Calculated properties

SnPbO2 in I-4m2, neutral missing oxygen atom (site 3 of 4), 32-atom cell | rVV10 | mean outward shift of the defect site's first shell of neighbours: 0.154 Å | largest shift of a host atom: 0.310 Å
W2SSe3 in P-3m1, neutral antisite tungsten on the selenium sublattice (site 1 of 3), 36-atom cell | rev-vdW-DF2 | largest spin moment on one atom: 1.129 μB
Ga2TeSe, neutral Te vacancy (site 3 of 3) in a sheet, 36-atom cell | HSE06@PBE (remark: doubtful) | ionization energy: 5.64 eV
SnTiSe4 in P-3m1, under +1% of biaxial strain in the (0001) plane | DFT (LDA) | density of states within about 0.4 eV of the Fermi level: 0.304 states/eV per atom
monoclinic NaOH, neutral missing hydrogen atom, 24-atom cell, from the pure elements | vdW-DF-cx (remark: doubtful: it includes the strain energy of another functional's geometry) | formation energy: 2.74 eV
SnGeO4 in Cmmm | DFT-r2SCAN | calculated band gap: 1.29 eV
MoSi2-type AlAu2 | PET-OMAD-S (machine-learned potential) | volume: 16.1 Å³/atom
WTaZr2C4 in P-1 | SevenNet-l3i5 (machine-learned potential) | volume: 11.9 Å³/atom
Co3IrRu(110) surface in I4mm, 3.7 Å film | DFT-PBEsol | work function: 5.06 eV
MoWS4 in Pmma, atomically thin sheet, 3 layers | DFT-HSE06 | ionization energy: 5.64 eV
B2 AlFe(110) surface, 10.3 Å film | DFT (LDA) (remark: doubtful: it includes the strain energy of another functional's geometry) | surface energy: 2.55 J/m2
Ni2PdCo in C2/m | MACE-MPA-0 (machine-learned potential) | formation energy: 0.06 eV/atom
InS in P63/mmc, atomically thin sheet, 3 layers | DFT (LDA) | electron affinity: 5.12 eV
Hf4C3N in Pm-3m, neutral missing nitrogen atom, 32-atom cell, from the pure elements | SevenNet-l3i5 (machine-learned potential) | formation energy: 3.98 eV
Hf3ZrS5Se3 in Pm, I substituting for S (site 3 of 5), 1 in 10 | PBE+D3(BJ) (remark: doubtful) | net spin moment of the cell: 0.311 μB | largest spin moment on one atom: 0.057 μB
Al5Cu in P2/m | PET-MAD-S 1.6 (machine-learned potential) | volume: 15.0 Å³/atom